DFT results

AgCuAl in R3m by DFT (PBE) -> density of states N(E) averaged over approximately EF ± 0.2 eV 0.309 states/eV per atom, avg. Fermi velocity vF 8.986 10⁵ m/s